First-principles data

amorphous In-Ga-Zn oxide (In:Ga:Zn = 2:1:2), O atom (neighbours Ga at 1.89 Å (which has 4 O), Zn at 1.97 Å (4 O), Zn at 2.01 Å (4 O), In at 2.25 Å (6 O); 3.89 Å from the defect) at an O vacancy (charge +2; the missing O was bonded to 1 In, 1 Ga and 1 Zn; nearest metals Zn at 2.7 Å, Zn at 2.7 Å, Ga at 2.8 Å, In at 3.1 Å and Ga at 3.6 Å), 1 eV broadening, energy scale calibrated to ZnO's measured peak; r²SCAN with half a core hole (remark: not checked against measurements; a learned potential made the glass; includes a lasting rearrangement of the glass); peak cross-section of the O K-edge absorption (1st of 2 peaks): 1.09 Mb; peak cross-section of the O K-edge absorption (2nd of 2 peaks): 1.19 Mb
low-density a-InGaZnO4 (ρ = 5.24 g/cm³), O atom (neighbours Ga at 1.81 Å (which has 4 O), Ga at 1.84 Å (4 O), Zn at 2.01 Å (4 O)), quenched sample no. 8, free of defects, convolved with a 1 eV broadening function, energies calibrated on the observed peak of ZnO; r²SCAN with half a core hole (remark: not checked against measurements; a learned potential made the glass); peak cross-section of the O K-edge absorption (1st of 3 peaks): 1.18 Mb; peak cross-section of the O K-edge absorption (2nd of 3 peaks): 1.21 Mb; peak cross-section of the O K-edge absorption (3rd of 3 peaks): 0.50 Mb
amorphous In-Ga-Zn oxide (In:Ga:Zn = 2:3:1), O atom (neighbours Ga at 1.85 Å (which has 4 O), Ga at 1.91 Å (4 O), In at 2.29 Å (5 O); 1.82 Å from the defect) at an O vacancy (charge +2; the missing O was bonded to 1 In, 2 Ga and 1 Zn; nearest metals Ga at 1.9 Å, Ga at 2.2 Å, Zn at 2.3 Å, In at 2.7 Å and Ga at 3.0 Å), 1 eV broadening, energy scale calibrated to ZnO's measured peak; r²SCAN with a full core hole (remark: not checked against measurements; a learned potential made the glass); peak cross-section of the O K-edge absorption (1st of 4 peaks): 1.08 Mb; peak cross-section of the O K-edge absorption (2nd of 4 peaks): 0.82 Mb; peak cross-section of the O K-edge absorption (3rd of 4 peaks): 0.58 Mb; peak cross-section of the O K-edge absorption (4th of 4 peaks): 0.41 Mb
amorphous In-Ga-Zn oxide (In:Ga:Zn = 1:4:1), O atom (neighbours Ga at 1.82 Å (which has 4 O), Zn at 1.87 Å (4 O), Zn at 1.95 Å (4 O)), defect-free, quenched sample 6, rearranged to a lower form, 1 eV broadening, energy scale calibrated to ZnO's measured peak; LAK with a full core hole on r²SCAN geometries (remark: not checked against measurements; a learned potential made the glass); peak cross-section of the O K-edge absorption (the only peak): 1.35 Mb
amorphous In-Zn oxide (In:Zn = 1:2), mean spectrum of 8 random O atoms, defect-free, quenched sample 3, 1 eV broadening, energy scale calibrated to ZnO's measured peak; LAK with a full core hole on r²SCAN geometries (remark: not checked against measurements; a learned potential made the glass); peak cross-section of the O K-edge absorption (the only peak): 0.98 Mb
indium gallium oxide (amorphous, 1 In per 2 Ga), O atom (of a hydroxyl; neighbours In at 2.22 Å (which has 6 O), In at 2.24 Å (7 O), In at 2.35 Å (6 O); H at 0.984 Å; 0.98 Å from the defect) at interstitial H (charge +1; as a hydroxyl; nearest metals Ga at 2.4 Å, In at 2.6 Å, In at 2.7 Å, In at 2.9 Å and Ga at 3.1 Å), spectrum broadened by 1 eV, photon energies calibrated using the experimental ZnO peak; LAK with a full core hole on r²SCAN geometries (remark: not checked against measurements; a learned potential made the glass); peak cross-section of the O K-edge absorption (1st of 3 peaks): 1.21 Mb; peak cross-section of the O K-edge absorption (2nd of 3 peaks): 1.17 Mb; peak cross-section of the O K-edge absorption (3rd of 3 peaks): 0.44 Mb
indium gallium oxide (amorphous, 1 In per 5 Ga), O atom (neighbours Ga at 1.83 Å (which has 4 O), Ga at 1.84 Å (4 O), Ga at 1.95 Å (5 O)), quenched sample no. 7, free of defects, convolved with a 1 eV broadening function, energies calibrated on the observed peak of ZnO; LAK with a full core hole on r²SCAN geometries (remark: not checked against measurements; a learned potential made the glass); peak cross-section of the O K-edge absorption (1st of 3 peaks): 1.09 Mb; peak cross-section of the O K-edge absorption (2nd of 3 peaks): 0.82 Mb; peak cross-section of the O K-edge absorption (3rd of 3 peaks): 0.52 Mb
indium zinc oxide (amorphous, 1 In per 5 Zn), O atom (neighbours Zn at 1.91 Å (which has 4 O), In at 2.08 Å (6 O), In at 2.13 Å (6 O)), quenched sample no. 5, free of defects, convolved with a 1 eV broadening function, energies calibrated on the observed peak of ZnO; r²SCAN with a full core hole (remark: not checked against measurements; a learned potential made the glass); peak cross-section of the O K-edge absorption (1st of 3 peaks): 0.89 Mb; peak cross-section of the O K-edge absorption (2nd of 3 peaks): 0.92 Mb; peak cross-section of the O K-edge absorption (3rd of 3 peaks): 0.36 Mb